Simulation summary

We ran DD-PBE0 on HSE06 geometries on the F_O–F_O pair in m-zirconia (charge +1, spin 1/2, on the O site with 3 Zr at a mean 2.09 Å and the O site with 3 Zr at a mean 2.09 Å, about C1 symmetry, nucleus: Zr with 7 O at 2.05 to 2.25 Å, 3.34 Å from the atom with the most spin) (remark: hardly checked against measurements for such a metal; much of the isotropic part may be the PAW potential's error; the isotropic part is numerically unsure by about 3 MHz; the orbital term is left out, and may be large; the isotropic part lacks core polarization) and found that its isotropic ⁹¹Zr hyperfine coupling a is -6.66 MHz.
When Al on Si's site with added H near the interface of nitrided SiO2 on 4H-SiC(11-20) (2.1 Å into the 4H-SiC from interface 1) is calculated with HISS (remark: one site in one model; one charge is only metastable; the passivant doesn't stay bonded at the defect; its depth differs with its charge; the same calculation in HSE06 missed its lab check), the transition level above valence band of 4H-SiC (0/-1) is 5.29 eV.
When the reaction Ni(CH2CHCH2)(Cp)* → Ni(Cp)* + CH2CHCH2* on Ni-terminated δ-Ni2Si(100) (axes b < a < c) precovered with 13.4 Si per nm² (1.05 nm² cell) is calculated with rev-vdW-DF2 (remark: the surface itself rearranges), the Ni-C distance in the transition state (breaking bond) is 2.53 Å, the magnitude of the transition state's imaginary frequency (rigid slab) is 79 cm-1, the net Bader charge on the adsorbate in the transition state is -0.69 e and the zero-point correction to the forward barrier is -0.04 eV.
We ran r2SCAN molecular dynamics on the recoil ejection of Co from the surface of clean (0001) surface of cobalt (kick 25° from the outward normal at a random open azimuth to the Co atom, which has 9 Co-Co bonds to the surface and is outermost, 0.63 nm² cell at 0 K, one trajectory after a recoil of 7.9 eV) and found that its greatest force pulling the Co back is 2.07 eV/Å, its rise of the Co at the greatest force is 2.33 Å, its angle of its flight from the normal (as the Co comes clear) is 63 degrees, its kinetic energy of its lateral motion (as the Co comes clear) is 1.15 eV, its kinetic energy of the slab (as the Co comes clear) is 0.25 eV and its largest displacement in the slab (as the Co comes clear) is 0.29 Å.
When the reaction Si-O + HCl → Si-Cl + H-O of one molecule with one Si-O bond in a-SiO_x with x = 1.75 (simulation cell: Si40O70) (lowest found in a search over such bonds) is calculated with PBE0-D3(BJ) on r2SCAN+rVV10 geometries (remark: the same calculation in r2SCAN+rVV10 missed its lab check on reaction energies; the glass is a bond-switching model), the reaction energy (from the free gas and the empty glass, negative if favourable) is -0.33 eV.
When a metal with a share of the trapped electrons at an O vacancy (charge 0) in amorphous ternary oxide containing indium and gallium in a mole ratio of 1 to 1 is calculated with r2SCAN ΔSCF (remark: not checked against measurements; a learned potential made the glass; some sites may ionize in a larger cell; some sites aren't minima in HSE06; some sites include a lasting rearrangement of the glass), the core-level Ga 2p binding-energy shift (relative to its element's mean in the defect-free film, mean over 30 sites where that is Ga) is -0.45 eV, the core-level Ga 2p binding-energy shift (relative to its element's mean in the defect-free film, lowest of 30 sites where that is Ga) is -1.03 eV, the core-level Ga 2p binding-energy shift (relative to its element's mean in the defect-free film, highest of 30 sites where that is Ga) is -0.09 eV, the scatter (1σ) of the core-level Ga 2p binding-energy shift (over 30 sites where that is Ga) is 0.23 eV, the core-level Ga 2p binding-energy shift (relative to its element's mean in the defect-free film, mean over the 24 sites where it's bonded to 3 O) is -0.44 eV and the core-level Ga 2p binding-energy shift (relative to its element's mean in the defect-free film, mean over the 6 sites where it's bonded to 4 O) is -0.51 eV.
We ran DD-PBE0 on Y substitution for Hf at the (110) twin boundary in m-HfO2 (charge -1, one solute atom per 1.15 nm²) (remark: not checked against measurements; no finite-size charge correction) and found that its segregation energy from a substitutional site in bulk HfO2 (negative if bound) (most stable site) is -0.44 eV.
We ran harmonic transition-state theory on optB88-vdW//rev-vdW-DF2 on the reaction AlBr2* → AlBr* + Br* on Al-terminated D023-ZrAl3(110) (remark: the same calculation in rev-vdW-DF2 missed its lab check on barriers) and found that its log10 of the forward rate constant in s⁻¹ (200 °C) is 10.1, its log10 of the forward rate constant in s⁻¹ (300 °C) is 10.5, its log10 of the forward rate constant in s⁻¹ (400 °C) is 10.8 and its log10 of the backward rate constant in s⁻¹ (300 °C, per site at unit coverages) is 11.2.
We ran r2SCAN+rVV10 on a loss peak (mostly the symmetric C-H stretch of CH3 bonded to Ir) in the infrared difference spectrum (after less before, reacting groups only, field normal to the surface, 20 cm-1 line width) of the step Me* + H* → CH4 (earlier: CH4 dissociates at a bond to H) on adsorbate-free Ir(111) (1.0 nm² cell) (remark: such values missed their lab check in r2SCAN+rVV10; the product may have lower forms) and found that its harmonic wavenumber is 3002 cm-1.
When the reaction Ni(CH2CHCH2)Cp(g) + 13 AlH(CH3)2(g) → NiAl3(s) + Al(CH2CHCH2)(CH3)2(g) + AlCp(g) + 8 Al(CH3)3(g) + 13/2 H2(g) is calculated with optB88-vdW//rev-vdW-DF2 (remark: this method missed its lab check, putting depositions too far uphill), the electronic reaction energy is -6.90 eV, the reaction free energy with each gas at 1 bar (200 °C) is -6.81 eV, the reaction free energy with each gas at 1 bar (300 °C) is -6.85 eV and the reaction free energy with each gas at 1 bar (400 °C) is -6.88 eV.
We ran DFT (PBEsol) on the band of the antisymmetric deformation of CH3 bonded to three Ru (2 modes per cell) at the reacting site after the step SiMe3* → SiMe2* + Me* (earlier: SiMe3(NMe2) dissociates at its bond to NMe2) on adsorbate-free Ru(0001) (1.0 nm² cell) (remark: such values missed their lab check in r2SCAN+rVV10; the product may have lower forms) and found that its harmonic wavenumber (intensity-weighted mean) is 1221 cm-1.
We ran optB88-vdW on rev-vdW-DF2 geometries on an ordered monolayer of the phosphonic acid C6H7O3P (R-PO(OH)2 → RPO3H* + ½ H2, R = phenyl) on bare Pt(111) substrate (3.75 molecules per nm², 1 per cell) (remark: this kind of calculation missed its lab check; such changes were mostly too negative; noisy by about 0.05 eV) and found that its change in work function on coating is -1.91 eV.